DFT results

An In atom (bonded to 5 O; 2.63 Å from the defect) at an O vacancy holding two H (charge 0; as one H on metal and a hydroxyl; the missing O was bonded to 3 In; nearest metals In at 2.0 Å, In at 2.1 Å, In at 2.3 Å, Zn at 3.0 Å and Zn at 3.2 Å) in a-InGaZnO4 was studied in LAK on r2SCAN geometries (remark: such values missed their lab check, which had only other elements; a learned potential made the glass; it may ionize in a larger cell; includes a lasting rearrangement of the glass; the sign means little, as η is near 1), where its C_Q (e²qQ/h) of ¹¹⁵In equals -219 MHz.